W (110), bare, reaction MoO2Br2 → MoO2Br* + Br* at a full inhibitor layer of aniline (bound by aniline → C6H6N* + ½ H2; 2.7 per nm²), less one molecule per cell,, 1.48 nm² surface unit cell, gas-phase pressure of 10 Pa | transition-state theory on rev-vdW-DF2//r²SCAN+rVV10 (remark: not checked against measurements; the product can fall back, so it assumes a further step that takes 1 s; with estimated vibrations) | log10(r$_{net}$ / s⁻¹) per site at 250 °C, competing reactions neglected -0.9 | log10(r$_{net}$ / s⁻¹) per site at 400 °C, competing reactions neglected -0.5 | log10(r$_{net}$ / s⁻¹) per site at 550 °C, competing reactions neglected -0.2
aminated monoclinic HfO$_{2}$(001) with 3.8 × 10¹⁴ cm⁻² bridging NH$_{2}$ and 3.8 × 10¹⁴ cm⁻² bridging OH, reaction [C4H9S]* + HfCl4 → Cl* + [C4H9S]HfCl3 at a full inhibitor layer of butanethiol (bound by BuSH + NH2* → C4H9S* + NH3; 3.8 per nm²), less one molecule per cell,, A = 1.06 nm² per cell | r²SCAN+rVV10 (remark: not checked against measurements; in the adsorbed product the ligand only bridges to the surface; the slab has a lower form) | reaction energy with the products still adsorbed, referenced to the separated reactants -1.31 eV
Ru (0001), bare, tris(acetylacetonato)ruthenium adsorbed on a full inhibitor layer of butanethiol (bound by BuSH → C4H9S* + ½ H2; 5.7 per nm²), less one molecule per cell,, A = 1.57 nm² per cell | r²SCAN+rVV10 | minimum C(molecule)–H(inhibitor) distance 2.47 Å | z(Ru, precursor) − z(top heavy atom, undisturbed layer) 1.7 Å | adsorbate net charge from Bader analysis -0.21 e
amorphous MoO$_{3}$, OH coverage 4.1 nm⁻² (native MoOx model), reaction Mo(C6H6)2 → C12H11Mo* + H* (by C-H scission, and then H2O leaves to the gas, taking the surface's OH with it), A = 1.46 nm² per cell | optB88-vdW//r²SCAN+rVV10 (remark: r2SCAN+rVV10 missed its lab check on barriers; a higher saddle may lie on the way; a lower path may exist; a structure isn't fully relaxed; its electronic state is in doubt; one patch of a glass that a learned potential made; other bonds change too; the path was followed in a higher electronic state) | E$_{a}$ from the adsorbed state 1.10 eV | saddle-point energy relative to the isolated reactants -1.40 eV
clean TiN(100) surface, tricarbonyl(cycloheptatriene)molybdenum adsorbed on a full inhibitor layer of trimethoxy(propyl)silane (bound by Si(nPr)(OMe)3 → SiC5H13O2* + CH3O*; 1.7 per nm²), A = 1.78 nm² per cell | rev-vdW-DF2//r²SCAN+rVV10 (remark: not checked against measurements) | ΔE$_{ads}$ for the molecularly adsorbed state (negative = stable) -0.61 eV
amorphous SiO2 with 4.1 OH per nm², bis(1-dimethylamino-2-propoxo)copper adsorbed on a full inhibitor layer of (dimethylamino)trimethylsilane (bound by SiMe3(NMe2) + H* → SiC3H9* + C2H7N; 2.8 per nm²), less one molecule per cell,, 1.45 nm² cell | transition-state theory on optB88-vdW//r²SCAN+rVV10 (remark: not checked against measurements; one patch of a glass that a learned potential made; the slab has a lower form; with estimated vibrations) | activation energy for molecular desorption from the Arrhenius equation at 250 °C 1.32 eV | base-10 logarithm of the rate constant for desorption of the intact molecule in s⁻¹ at 150 °C 3.4 | base-10 logarithm of the rate constant for desorption of the intact molecule in s⁻¹ at 250 °C 6.4 | base-10 logarithm of the rate constant for desorption of the intact molecule in s⁻¹ at 350 °C 8.4
Cu (111), bare, bis(2,4-dimethylpentadienyl)ruthenium adsorbed, 1.48 nm² surface unit cell, gas-phase pressure of 10 Pa | transition-state theory on rev-vdW-DF2//r²SCAN+rVV10 (remark: this method missed its lab check on desorption) | base-10 logarithm of the equilibrium fractional coverage of the intact adsorbate at 250 °C, without reactions -5.5
amorphous WO3 with 4.1 OH per nm² (a model of tungsten's native oxide), carrying the product of O-H* + Ru(tmm)(CO)3 → O-Ru(CO)3(tmm·H)*, reaction Ru(CO)3(tmm·H)* + H2 → Ru(CO)2(tmm·H)(H2)* + CO, A = 1.46 nm² per cell | optB88-vdW//r²SCAN+rVV10 (remark: not checked against measurements; one patch of a glass that a learned potential made) | ΔE$_{rxn}$ (separated reactants → separated products) 1.54 eV